Relaxed structures from a DFT study of Sn on Ga's site at the As core of the 90° Shockley partial in GaAs (F-43m)

They can include metastable forms and reference structures, such as a clean host or a free molecule. Learned potentials proposed many of the starting structures, and made any amorphous part.

The defect in the dipole's cell (As288Ga287Sn, charge -2, net moment 1 μB), relaxed in r2SCAN:
576
Lattice="19.6274 -19.6999 0.0151 21.968 19.6999 -0.0305 0 0 16.0337" pbc="T T T"
As 20.439 -16.83 0.014
Ga 22.728 -16.004 0.013
As 15.7 -13.516 0.008
As 22.624 -13.549 0.007
Ga 18.016 -12.703 0.01
As 10.984 -10.25 0.016
As 17.974 -10.244 0.007
Ga 20.291 -9.433 0.004
As 20.315 -6.976 0.004
Ga 29.454 -6.267 0.005
Ga 22.631 -6.156 0
Ga 8.593 -6.122 0.016
As 29.465 -3.859 0.001
As 8.5 -3.665 0.018
As 22.742 -3.7 -0.003
As 36.2 -3.743 0.004
Ga 3.812 -2.873 0.016
Ga 18.181 -2.865 0
Ga 25.064 -2.875 -0.006
As 18.523 -0.421 0.001
Ga 1.128 0.412 0.026
Ga 20.849 0.417 -0.008
As 21.151 2.867 -0.004
As 35.473 2.882 -0.016
Ga 30.651 3.554 0.014
Ga 23.494 3.689 0
Ga 37.784 3.724 -0.02
Ga 16.644 3.76 -0.002
As 23.593 6.149 -0.004
As 30.631 6.063 0.014
As 16.711 6.196 0
Ga 19.007 6.998 -0.006
Ga 25.931 6.95 0.002
Ga 32.955 6.958 -0.007
As 19.021 9.446 -0.004
As 25.954 9.418 -0.004
Ga 14.423 10.229 0.009
Ga 28.28 10.241 0.004
Ga 21.321 10.265 -0.009
As 14.387 12.668 0.036
As 21.278 12.72 -0.012
As 28.248 12.71 -0.008
Ga 16.664 13.507 -0.007
Ga 23.583 13.537 -0.013
As 23.475 15.993 -0.02
Ga 18.834 16.817 -0.018
Ga 31.709 -2.951 0.089
As 31.248 -0.56 0.142
As 3.465 -0.421 0.081
Ga 7.914 0.395 0.059
Ga 13.879 0.624 0.27
Ga 11.64 0.614 1.305
Ga 12.172 -6.052 1.942
As 12.233 -3.569 1.852
As 10.973 2.936 1.896
Ga 8.711 7.019 1.944
As 16.992 -16.81 2.019
Ga 19.294 -15.988 2.021
As 19.178 -13.534 2.015
As 26.053 -13.506 1.988
Ga 14.525 -12.691 2.018
Ga 21.48 -12.72 2.011
As 21.434 -10.268 2.007
As 28.31 -10.252 1.985
As 14.49 -10.223 2.009
Ga 30.619 -9.481 2.001
Ga 9.818 -9.397 2.026
Ga 16.818 -9.41 2.014
Ga 23.733 -9.445 2.006
As 30.595 -7.057 2.008
As 23.744 -7.001 2.005
As 9.825 -6.903 2.015
As 16.842 -6.948 2.018
Ga 26.046 -6.199 1.999
Ga 19.177 -6.143 2.011
As 26.113 -3.761 1.999
As 5.026 -3.679 2.028
As 19.295 -3.686 2.016
Ga 28.402 -2.955 1.996
Ga 21.635 -2.859 2.003
Ga 35.072 -2.94 2.023
Ga 14.675 -2.808 1.977
As 28.86 -0.582 2.02
As 34.966 -0.47 1.97
As 21.96 -0.413 1.994
Ga 17.489 0.414 2.028
Ga 24.329 0.401 1.955
Ga 39.306 0.437 1.981
As 4.247 2.868 2.003
As 17.719 2.873 2
As 24.663 2.852 1.988
Ga 27.062 3.621 1.999
Ga 20.027 3.698 2.001
Ga 34.286 3.704 2.01
Ga 6.5 3.754 1.961
Ga 13.216 3.826 1.966
As 27.108 6.104 1.995
As 13.274 6.244 1.996
As 20.132 6.156 1.997
As 34.174 6.165 1.996
Ga 29.458 6.905 2.023
Ga 15.575 7.001 2.003
Ga 22.445 6.979 1.998
As 15.576 9.438 2.01
As 22.474 9.44 1.996
As 29.472 9.404 2.004
Ga 17.866 10.256 1.998
Ga 24.792 10.26 1.996
As 17.823 12.703 1.996
As 24.761 12.723 1.994
Ga 20.11 13.532 1.992
Ga 27.08 13.558 1.998
As 20.001 15.985 1.983
Ga 22.284 16.814 1.982
As 21.986 19.273 1.987
Ga 32.868 -6.208 2.053
As 32.809 -3.766 2.102
Ga 7.344 -2.796 2.065
As 15.201 -0.398 2.056
Ga 4.66 0.42 2.071
As 31.943 2.87 2.053
As 7.041 -0.342 2.205
Sn 32.454 0.262 2.244
As 11.751 -0.362 3.631
Ga 11.185 -2.751 3.912
Ga 9.863 3.805 3.925
As 9.853 6.236 3.939
As 20.448 -16.826 4.026
Ga 22.739 -15.998 4.025
As 15.706 -13.521 4.022
As 22.627 -13.547 4.016
Ga 18.02 -12.707 4.021
Ga 24.917 -12.721 4.007
As 10.984 -10.263 4.025
As 24.869 -10.276 4.007
As 17.978 -10.25 4.015
Ga 27.164 -9.467 3.995
Ga 13.305 -9.385 4.006
Ga 20.294 -9.437 4.013
As 20.319 -6.982 4.011
As 27.155 -7.039 4.003
As 13.318 -6.896 3.983
Ga 29.457 -6.276 4.013
Ga 22.631 -6.156 4.008
Ga 15.673 -6.106 4.021
Ga 8.669 -6.009 4.025
As 29.446 -3.873 4.005
As 22.741 -3.705 4.006
As 36.231 -3.745 4.017
As 15.765 -3.641 4.029
As 8.696 -3.5 4.031
Ga 3.785 -2.884 4.021
Ga 25.059 -2.884 4.005
Ga 18.146 -2.847 4.016
As 3.457 -0.427 4.022
As 25.36 -0.442 3.985
As 38.261 -0.413 4.007
Ga 27.722 0.289 3.994
Ga 1.141 0.418 4.008
Ga 14.049 0.398 4.043
Ga 20.847 0.417 4.019
Ga 35.957 0.445 3.984
As 28.198 2.754 4.009
As 14.288 2.872 3.953
As 21.161 2.869 3.999
As 35.481 2.879 4.016
As 7.58 2.997 3.991
Ga 16.584 3.69 3.997
Ga 23.505 3.687 3.989
Ga 37.791 3.722 4.002
As 30.629 6.027 4.031
As 16.683 6.147 4.002
As 23.605 6.153 3.994
Ga 32.95 6.941 4.006
Ga 12.143 7.027 3.998
Ga 18.985 6.967 3.999
Ga 25.942 6.966 3.99
As 19.009 9.421 3.998
As 25.975 9.441 3.993
As 12.131 9.452 4.002
Ga 14.429 10.242 4.012
Ga 21.309 10.25 3.999
Ga 28.308 10.281 3.998
As 14.399 12.677 4.026
As 21.268 12.706 3.996
As 28.307 12.77 3.994
Ga 16.679 13.508 4.006
Ga 23.571 13.526 3.995
As 23.456 15.982 3.991
Ga 18.86 16.82 3.995
Ga 31.676 -2.962 4.13
As 18.5 -0.404 4.073
Ga 30.636 3.499 4.082
Ga 8.076 0.608 4.292
As 31.227 -0.566 4.426
Ga 10.313 0.601 5.329
As 34.862 -0.457 5.939
As 10.948 2.924 5.905
As 16.991 -16.819 6.042
Ga 19.293 -15.992 6.036
As 19.177 -13.536 6.029
As 26.051 -13.505 6.025
Ga 14.511 -12.705 6.021
Ga 21.481 -12.721 6.024
As 21.435 -10.267 6.019
As 28.312 -10.257 5.997
As 14.483 -10.236 6.007
Ga 30.612 -9.467 6.02
Ga 9.815 -9.4 6.025
Ga 16.813 -9.425 6.016
Ga 23.735 -9.441 6.009
As 16.843 -6.965 6.01
As 23.748 -6.995 6.013
As 30.601 -7.043 6.023
As 9.823 -6.907 6.027
Ga 19.175 -6.154 6.013
Ga 26.053 -6.191 6.007
Ga 12.167 -6.054 6.007
As 26.122 -3.754 6.014
As 4.999 -3.709 6.016
As 19.294 -3.7 6.008
As 12.219 -3.566 6.005
Ga 21.63 -2.87 6.007
Ga 28.406 -2.928 5.988
Ga 35.079 -2.92 6.007
Ga 7.303 -2.817 6.014
As 28.864 -0.558 5.951
As 21.95 -0.423 6.011
Ga 24.273 0.417 5.983
Ga 39.35 0.43 6.012
As 4.242 2.873 6.019
As 17.697 2.869 6.007
As 24.639 2.863 5.996
Ga 13.238 3.718 5.967
Ga 20.02 3.686 5.999
Ga 27.019 3.661 5.977
Ga 34.245 3.672 6.033
Ga 6.505 3.755 6.02
As 20.127 6.148 6.003
As 27.091 6.132 5.996
As 34.161 6.141 6.009
As 13.262 6.167 5.984
Ga 29.442 6.928 6.006
Ga 8.715 7.007 5.96
Ga 15.556 6.978 6.003
Ga 22.444 6.968 5.997
As 15.568 9.423 6.012
As 22.47 9.429 6
As 29.465 9.419 6.003
Ga 17.866 10.235 6.003
Ga 24.788 10.244 5.997
As 17.831 12.68 6
As 24.751 12.706 5.997
Ga 20.115 13.526 6.003
Ga 27.067 13.535 5.992
As 20.012 15.981 6.001
Ga 22.295 16.817 6.003
As 22.046 19.283 6.012
Ga 32.889 -6.244 6.055
As 32.85 -3.816 6.085
Ga 14.629 -2.779 6.056
As 6.756 -0.406 6.096
Ga 4.478 0.409 6.062
Ga 17.31 0.424 6.07
As 31.933 2.765 6.111
As 14.918 -0.329 6.196
Ga 32.545 0.34 6.264
As 10.202 -0.389 7.636
Ga 10.809 -2.777 7.913
Ga 27.711 0.371 7.879
Ga 35.928 0.374 7.937
Ga 9.879 3.772 7.924
As 20.451 -16.829 8.042
Ga 22.737 -15.997 8.035
As 15.685 -13.534 8.03
As 22.634 -13.541 8.027
Ga 18.004 -12.713 8.031
Ga 24.914 -12.679 8.017
As 10.976 -10.264 8.033
As 17.966 -10.253 8.026
As 24.88 -10.238 8.014
Ga 13.306 -9.422 8.013
Ga 20.285 -9.437 8.022
Ga 27.183 -9.435 8.001
As 20.309 -6.981 8.023
As 27.194 -6.994 8.009
As 13.344 -6.947 7.989
Ga 22.625 -6.158 8.017
Ga 29.499 -6.198 8.022
Ga 8.591 -6.122 8.031
Ga 15.691 -6.142 8.017
As 29.535 -3.756 8.005
As 36.221 -3.782 8
As 8.499 -3.664 8.034
As 15.815 -3.685 8.011
As 22.73 -3.703 8.019
Ga 3.815 -2.877 8.039
Ga 18.173 -2.868 8.017
Ga 25.047 -2.873 8.003
As 18.514 -0.423 8.015
As 25.355 -0.426 7.985
As 38.24 -0.435 8.002
Ga 20.836 0.42 8
As 28.154 2.814 7.986
As 35.457 2.819 8.024
As 7.637 2.876 8
As 21.147 2.869 8.008
As 14.365 3.002 8.004
Ga 30.571 3.569 8.046
Ga 23.49 3.691 8
Ga 37.762 3.707 8.017
Ga 16.646 3.76 8.011
As 30.601 6.07 8.017
As 9.847 6.205 7.958
As 16.712 6.197 8.01
As 23.591 6.151 8.006
Ga 32.933 6.939 8.007
Ga 12.144 6.985 7.985
Ga 19.009 6.996 8.009
Ga 25.927 6.954 8.005
As 12.135 9.413 7.992
As 19.021 9.444 8.012
As 25.951 9.42 8.007
Ga 14.428 10.222 8.021
Ga 28.278 10.24 8.009
Ga 21.323 10.259 8.008
As 14.395 12.657 8.047
As 21.28 12.714 8.009
As 28.247 12.709 8.003
Ga 16.679 13.478 8.001
Ga 23.585 13.532 8.007
As 23.478 15.987 8.006
Ga 18.846 16.8 8.004
As 3.481 -0.423 8.115
Ga 1.152 0.414 8.076
Ga 7.914 0.395 8.076
Ga 31.842 -3.016 8.158
Ga 13.883 0.622 8.284
As 32.389 -0.631 8.605
Ga 11.643 0.611 9.319
As 34.661 -0.603 9.786
As 12.232 -3.57 9.868
As 28.69 -0.475 9.92
As 10.975 2.932 9.911
As 16.994 -16.821 10.038
Ga 19.295 -15.989 10.041
As 19.176 -13.536 10.032
As 26.053 -13.509 10.004
Ga 14.467 -12.753 10.032
Ga 21.481 -12.717 10.027
As 14.461 -10.268 10.025
As 21.438 -10.263 10.023
As 28.306 -10.261 10
Ga 30.616 -9.509 10.008
Ga 9.814 -9.397 10.039
Ga 16.794 -9.438 10.031
Ga 23.74 -9.434 10.021
As 30.598 -7.088 10.01
As 16.827 -6.969 10.035
As 23.759 -6.985 10.018
As 9.823 -6.903 10.03
Ga 19.162 -6.156 10.028
Ga 26.065 -6.173 10.009
Ga 12.17 -6.052 9.958
As 5.029 -3.684 10.048
As 19.279 -3.696 10.035
As 26.144 -3.722 10.004
Ga 35.084 -3.015 10.012
Ga 21.615 -2.864 10.021
Ga 28.453 -2.934 10.006
Ga 14.673 -2.808 9.995
As 21.907 -0.414 10.024
Ga 17.489 0.416 10.047
Ga 24.248 0.421 9.988
Ga 39.279 0.422 10.021
As 4.252 2.866 10.022
As 17.721 2.874 10.016
As 24.628 2.864 10.01
Ga 34.143 3.553 10.011
Ga 20.029 3.698 10.019
Ga 27.012 3.654 10.009
Ga 6.503 3.751 9.979
Ga 13.218 3.822 9.981
As 27.089 6.127 10.014
As 34.099 6.062 10.005
As 13.276 6.239 10.01
As 20.133 6.156 10.016
Ga 29.439 6.926 10.029
Ga 8.71 7.01 9.959
Ga 15.578 6.995 10.017
Ga 22.448 6.976 10.015
As 15.578 9.431 10.026
As 22.475 9.437 10.015
As 29.464 9.417 10.016
Ga 17.868 10.25 10.019
Ga 24.794 10.254 10.015
As 17.822 12.697 10.02
As 24.763 12.717 10.014
Ga 20.11 13.523 10.014
Ga 27.082 13.553 10.015
As 19.999 15.976 10.01
Ga 22.282 16.81 10.007
As 21.97 19.268 10.02
Ga 32.882 -6.301 10.097
Ga 7.346 -2.799 10.083
As 15.201 -0.399 10.074
Ga 4.672 0.418 10.097
As 31.694 2.746 10.094
As 32.84 -3.88 10.179
As 7.05 -0.344 10.226
Ga 30.96 0.366 10.308
As 11.753 -0.362 11.648
Ga 11.186 -2.751 11.929
Ga 27.638 0.362 11.931
Ga 35.672 0.396 11.942
Ga 9.865 3.8 11.941
As 20.454 -16.829 12.04
Ga 22.742 -15.999 12.041
As 15.679 -13.547 12.031
As 22.625 -13.549 12.031
Ga 18 -12.722 12.032
Ga 24.915 -12.725 12.023
As 10.979 -10.265 12.036
As 17.968 -10.263 12.029
As 24.864 -10.281 12.021
Ga 27.159 -9.48 12.009
Ga 13.299 -9.39 12.019
Ga 20.286 -9.444 12.026
As 27.146 -7.05 12.013
As 20.315 -6.987 12.024
As 13.315 -6.901 11.998
Ga 29.456 -6.336 12.01
Ga 22.629 -6.157 12.019
Ga 15.669 -6.11 12.037
Ga 8.67 -6.009 12.042
As 29.438 -3.928 11.994
As 22.738 -3.704 12.016
As 36.207 -3.747 12.05
As 15.76 -3.643 12.047
As 8.698 -3.501 12.049
Ga 3.786 -2.888 12.039
Ga 25.055 -2.882 12.007
Ga 18.14 -2.849 12.036
As 3.455 -0.43 12.041
As 25.318 -0.43 12
As 38.075 -0.428 11.963
Ga 1.137 0.413 12.026
As 28.149 2.801 12.031
As 35.421 2.85 12.002
As 14.289 2.873 11.971
As 21.156 2.87 12.025
As 7.583 2.993 12.008
Ga 16.585 3.689 12.015
Ga 23.499 3.694 12.023
Ga 37.756 3.692 11.995
As 16.684 6.146 12.021
As 9.853 6.229 11.954
As 23.603 6.157 12.02
Ga 32.938 6.939 12.013
Ga 12.143 7.016 12.012
Ga 18.985 6.968 12.02
Ga 25.941 6.967 12.024
As 12.13 9.438 12.014
As 19.008 9.423 12.022
As 25.974 9.441 12.019
Ga 14.435 10.207 12.04
Ga 21.31 10.247 12.02
Ga 28.306 10.281 12.02
As 21.268 12.704 12.018
As 28.308 12.769 12.014
Ga 16.67 13.502 12.03
Ga 23.572 13.522 12.014
As 23.457 15.978 12.01
Ga 18.833 16.819 12.005
As 18.489 -0.404 12.1
Ga 14.05 0.399 12.062
Ga 20.832 0.42 12.058
Ga 30.568 3.598 12.09
As 30.597 6.087 12.059
As 14.406 12.633 12.072
Ga 31.654 -3.041 12.166
Ga 8.082 0.606 12.312
As 31.126 -0.642 12.577
Ga 10.317 0.601 13.349
As 28.85 -0.642 13.785
As 10.949 2.924 13.924
As 16.978 -16.821 14.031
Ga 19.286 -15.998 14.038
As 19.17 -13.542 14.037
As 26.048 -13.511 14.04
Ga 14.514 -12.699 14.034
Ga 21.475 -12.726 14.036
As 21.429 -10.271 14.032
As 28.306 -10.268 14.012
As 14.485 -10.232 14.02
Ga 30.609 -9.487 14.031
Ga 9.817 -9.399 14.042
Ga 16.815 -9.422 14.031
Ga 23.73 -9.447 14.023
As 30.586 -7.068 14.038
As 16.846 -6.963 14.025
As 23.742 -7 14.024
As 9.824 -6.907 14.043
Ga 19.179 -6.152 14.028
Ga 26.047 -6.204 14.02
Ga 12.168 -6.053 14.022
As 26.103 -3.761 14.017
As 5.002 -3.711 14.033
As 19.299 -3.698 14.024
As 12.22 -3.566 14.022
Ga 28.414 -3.05 13.994
Ga 21.636 -2.868 14.025
Ga 35.033 -2.927 14.044
Ga 7.306 -2.818 14.032
As 34.739 -0.466 14.008
As 21.966 -0.422 14.037
Ga 24.294 0.417 14.034
Ga 39.257 0.419 13.97
As 4.242 2.87 14.034
As 17.696 2.869 14.028
As 24.639 2.864 14.031
Ga 27.018 3.65 14.04
Ga 13.238 3.72 13.986
Ga 20.018 3.688 14.025
Ga 34.238 3.698 14.026
Ga 6.505 3.751 14.036
As 20.126 6.149 14.024
As 27.095 6.125 14.033
As 13.261 6.169 14.005
As 34.162 6.16 14.016
Ga 8.713 6.999 13.974
Ga 15.558 6.97 14.027
Ga 22.443 6.969 14.023
As 15.571 9.412 14.043
As 22.471 9.43 14.022
As 29.463 9.428 14.032
Ga 17.862 10.242 14.026
Ga 24.789 10.244 14.021
As 17.823 12.692 14.029
As 24.752 12.705 14.016
Ga 20.108 13.533 14.019
Ga 27.068 13.534 14.012
As 19.998 15.991 14.012
Ga 22.284 16.821 14.011
As 21.985 19.282 13.996
Ga 32.871 -6.263 14.078
As 32.813 -3.835 14.133
Ga 14.628 -2.778 14.074
As 6.759 -0.407 14.112
Ga 4.481 0.407 14.075
Ga 17.306 0.424 14.095
As 31.928 2.811 14.063
Ga 29.439 6.943 14.056
As 14.915 -0.328 14.217
Ga 32.457 0.397 14.314
As 10.202 -0.389 15.655
Ga 10.809 -2.778 15.93
Ga 9.879 3.774 15.942
Ga 24.904 -12.693 16.032
As 24.863 -10.257 16.03
Ga 27.164 -9.465 16.016
Ga 13.316 -9.411 16.028
As 27.155 -7.035 16.026
As 13.35 -6.939 16.005
Ga 15.698 -6.135 16.032
As 15.821 -3.68 16.027
As 25.479 -0.441 15.974
As 38.215 -0.417 16.003
Ga 27.915 0.309 16.015
Ga 35.905 0.442 15.95
As 28.235 2.781 16.012
As 7.637 2.877 16.017
As 14.363 3.004 16.023
As 9.846 6.207 15.976
Ga 12.142 6.992 16.006
As 12.129 9.422 16.016
